First-principles data

Mg-doped wurtzite ZnO with Mg on 33.3% of cation sites, (0001) film, -3% biaxial strain, one Zn32Mg16O48 SQS by r2SCAN+rVV10 => mean Z* of Zn normal to the c axis 1.97 e, average Born effective charge of Zn, ∥ c 2.09 e, mean Z* of Mg normal to the c axis 1.89 e, average Born effective charge of Mg, ∥ c 1.94 e, mean Z* of O normal to the c axis -1.94 e, average Born effective charge of O, ∥ c -2.04 e